Within r2SCAN+U, F₈Ni₂Sr (space group No. 5) is found to have a one-dimensional r.m.s. amplitude of vibration of strontium atoms at 0 K of 0.044 angstrom, a one-dimensional r.m.s. amplitude of vibration of nickel atoms at 0 K of 0.038 angstrom and a one-dimensional r.m.s. amplitude of vibration of fluorine atoms at 0 K of 0.063 angstrom. Within r2SCAN+rVV10, MgBeTe2 (space group Pmn21) is found to have a one-dimensional r.m.s. amplitude of vibration of magnesium atoms at 0 K of 0.061 angstrom, a one-dimensional r.m.s. amplitude of vibration of beryllium atoms at 0 K of 0.073 angstrom and a one-dimensional r.m.s. amplitude of vibration of tellurium atoms at 0 K of 0.041 angstrom. Within r2SCAN, Cu₂GeS₃TeZn (space group No. 8) is found to have a one-dimensional r.m.s. amplitude of vibration of copper atoms at 0 K of 0.052 angstrom, a one-dimensional r.m.s. amplitude of vibration of zinc atoms at 0 K of 0.049 angstrom, a one-dimensional r.m.s. amplitude of vibration of germanium atoms at 0 K of 0.041 angstrom, a one-dimensional r.m.s. amplitude of vibration of tellurium atoms at 0 K of 0.038 angstrom and a one-dimensional r.m.s. amplitude of vibration of sulfur atoms at 0 K of 0.050 angstrom. Al₂S₃SeZn (space group No. 1) was studied in r2SCAN, where its one-dimensional r.m.s. amplitude of vibration of zinc atoms at 0 K equals 0.048 angstrom, its one-dimensional r.m.s. amplitude of vibration of aluminum atoms at 0 K equals 0.052 angstrom, its one-dimensional r.m.s. amplitude of vibration of selenium atoms at 0 K equals 0.043 angstrom and its one-dimensional r.m.s. amplitude of vibration of sulfur atoms at 0 K equals 0.052 angstrom. Within r2SCAN+rVV10, Ba₂BiInS₅ (space group No. 36) is found to have a one-dimensional r.m.s. amplitude of vibration of barium atoms at 0 K of 0.040 angstrom, a one-dimensional r.m.s. amplitude of vibration of bismuth atoms at 0 K of 0.036 angstrom, a one-dimensional r.m.s. amplitude of vibration of indium atoms at 0 K of 0.041 angstrom and a one-dimensional r.m.s. amplitude of vibration of sulfur atoms at 0 K of 0.055 angstrom. Within r2SCAN+rVV10, Ga₂NiSe₄ (space group No. 164) is found to have a one-dimensional r.m.s. amplitude of vibration of nickel atoms at 0 K of 0.046 angstrom, a one-dimensional r.m.s. amplitude of vibration of gallium atoms at 0 K of 0.043 angstrom and a one-dimensional r.m.s. amplitude of vibration of selenium atoms at 0 K of 0.042 angstrom. ordered Mg₀.₅Hg₀.₅Se (space group No. 156) was studied in r2SCAN+rVV10, where its one-dimensional r.m.s. amplitude of vibration of magnesium atoms at 0 K equals 0.063 angstrom, its one-dimensional r.m.s. amplitude of vibration of mercury atoms at 0 K equals 0.049 angstrom and its one-dimensional r.m.s. amplitude of vibration of selenium atoms at 0 K equals 0.048 angstrom. Within r2SCAN, MgS (space group No. 186) is found to have a one-dimensional r.m.s. amplitude of vibration of magnesium atoms at 0 K of 0.060 angstrom and a one-dimensional r.m.s. amplitude of vibration of sulfur atoms at 0 K of 0.054 angstrom. Within r2SCAN+U, Mg2MnWO6 (space group R3) is found to have a one-dimensional r.m.s. amplitude of vibration of magnesium atoms at 0 K of 0.050 angstrom, a one-dimensional r.m.s. amplitude of vibration of manganese atoms at 0 K of 0.043 angstrom, a one-dimensional r.m.s. amplitude of vibration of tungsten atoms at 0 K of 0.027 angstrom and a one-dimensional r.m.s. amplitude of vibration of oxygen atoms at 0 K of 0.054 angstrom. AgZn2MnSe4 (space group I-42m) was studied in r2SCAN, where its one-dimensional r.m.s. amplitude of vibration of silver atoms at 0 K equals 0.052 angstrom, its one-dimensional r.m.s. amplitude of vibration of zinc atoms at 0 K equals 0.051 angstrom, its one-dimensional r.m.s. amplitude of vibration of manganese atoms at 0 K equals 0.051 angstrom and its one-dimensional r.m.s. amplitude of vibration of selenium atoms at 0 K equals 0.046 angstrom. Zn4MnTe4Se (space group I-4) was studied in r2SCAN+rVV10, where its one-dimensional r.m.s. amplitude of vibration of zinc atoms at 0 K equals 0.050 angstrom, its one-dimensional r.m.s. amplitude of vibration of manganese atoms at 0 K equals 0.051 angstrom, its one-dimensional r.m.s. amplitude of vibration of tellurium atoms at 0 K equals 0.040 angstrom and its one-dimensional r.m.s. amplitude of vibration of selenium atoms at 0 K equals 0.043 angstrom. BS₃Sm (space group No. 33) was studied in r2SCAN, where its one-dimensional r.m.s. amplitude of vibration of samarium atoms at 0 K equals 0.038 angstrom, its one-dimensional r.m.s. amplitude of vibration of boron atoms at 0 K equals 0.061 angstrom and its one-dimensional r.m.s. amplitude of vibration of sulfur atoms at 0 K equals 0.054 angstrom.